First-principles data

According to DFT (r2SCAN), a three-N-backbonded Ga dangling bond plus OH near the interface between SiO2 and the polar faces of Al0.25Ga0.75N (Al0.25Ga0.75N side of interface 1 with SiO2 (Al0.25Ga0.75N(0001), metal polarity), distance 0.6 Å) (remark: one site in one model; the site was built around H, so may be tight; a lower structure may be missing; not checked against measurements) has a binding energy (positive if bound) relative to a free OH radical, charge +1 before and after of 1.77 eV.